DFT results

| Crystal | Space group | System | Functional | VBM depth below vacuum [eV] |
|---|---|---|---|---|
| TiGe2O6 | C2/c | (110) surface, ending in O over O and Ti, from the bulk band edges | r2SCAN meta-GGA | 8.0 |
| SrGaAlTe$_{4}$ | #125 | (110) slab, terminated by half a plane of Sr, with Te beneath, from the bulk band edges | HSE06 hybrid DFT | 4.3 |
| Gd$_{5}$Y$_{11}$O$_{24}$ | #1 | (01$\bar{1}$) slab, YO$_{2}$-terminated, with O beneath, from the bulk band edges | HSE06 hybrid DFT | 5.8 |
| Ca$_{2}$SnSe$_{3}$ | #164 | (10$\bar{1}$2) slab, Ca$_{2}$SnSe$_{3}$-terminated, with Ca$_{2}$SnSe$_{3}$ beneath, from the bulk band edges | r²SCAN+rVV10 | 4.0 |
| SrHf(BO$_{3}$)$_{2}$ | #148 | (0001) slab, terminated by half a plane of Sr, with BO$_{3}$ beneath, from the bulk band edges | HSE06 hybrid DFT | 5.8 |
| K$_{2}$PdAs$_{2}$ | #63 | (110) slab, K-terminated, with As beneath, from the bulk band edges | r²SCAN+rVV10 | 2.1 |
| Ag$_{2}$InSbS$_{4}$ | #31 | (010) slab, Ag$_{2}$S$_{2}$-terminated, with Sb beneath, from the bulk band edges | r²SCAN+rVV10 | 5.8 |
| CuInSiTe4 | I-4 | (001) surface, ending in half a plane of Te over Si, from the bulk band edges | r²SCAN+rVV10 | 5.3 |
| Na$_{3}$Ca$_{3}$AlP$_{4}$ | #186 | (10$\bar{1}$0) slab, Ca-terminated, with 2 Na beneath, from the bulk band edges | r2SCAN meta-GGA | 2.6 |
| LiNbO3-type zinc tin trioxide | #161 | (0001) slab, terminated by half a plane of Sn, with 3 O beneath, from the bulk band edges | r2SCAN meta-GGA | 7.8 |
| BaSnSiSe$_{4}$ | #11 | (100) slab, terminated by 2 Se, with Si beneath, from the bulk band edges | r²SCAN+rVV10 | 5.5 |
| ordered GeTe$_{0.25}$Se$_{0.75}$ | #31 | (110) slab, terminated by half a plane of Te, with Ge beneath, from the bulk band edges | r²SCAN+rVV10 | 4.7 |
| ordered Ge$_{0.25}$Si$_{0.75}$ | #115 | (100) slab, GeSi-terminated, with 2 Si beneath, from the bulk band edges | r2SCAN meta-GGA | 5.2 |
| ZnMo2O4 | Fd-3m | (111) surface, ending in half a plane of Mo over Zn, from the bulk band edges | r²SCAN+U | 3.9 |
| Ag$_{2}$InGaO$_{4}$ | #164 | (10$\bar{1}$0) slab, AgO$_{2}$-terminated, with InGa beneath, from the bulk band edges | HSE06 hybrid DFT | 6.4 |
| K3NbS4 | Pnma | (010) surface, ending in K over S, from the bulk band edges | HSE06 hybrid DFT | 4.8 |
| diarsenic triselenide | #11 | (201) slab, terminated by half a plane of As$_{16}$Se$_{18}$, with 3 Se beneath, from the bulk band edges | r²SCAN+rVV10 | 5.2 |
| BaSrCa2S4 | Imma | (001) surface, ending in S over SrCa, from the bulk band edges | r²SCAN+rVV10 | 5.0 |
| W$_{2}$MoSe$_{6}$ | #156 | (0001) slab, Se-terminated, with Mo, Se and Se beneath, from the bulk band edges | r²SCAN+rVV10 | 5.2 |
| monoclinic BaLaAlTe4 | P21/m | (010) surface plane, top layer Te, then BaLaAlTe2, from the bulk band edges | r²SCAN+rVV10 | 5.2 |
| KSn$_{2}$Cl$_{5}$ | #140 | (001) slab, terminated by half a plane of K, with 2 Cl beneath, from the bulk band edges | r²SCAN+rVV10 | 5.4 |
| Cu$_{2}$Ga$_{2}$Te$_{3}$Se | #5 | (001) slab, Cu-terminated, with Te beneath, from the bulk band edges | r²SCAN+rVV10 | 4.8 |
| Ba$_{4}$Bi$_{2}$O | #107 | (103) slab, Ba-terminated, with O beneath, from the bulk band edges | HSE06 hybrid DFT | 3.0 |
| Ba$_{2}$SrRhO$_{6}$ | #12 | (001) slab, terminated by half a plane of Sr, with O beneath, from the bulk band edges | HSE06 hybrid DFT | 3.5 |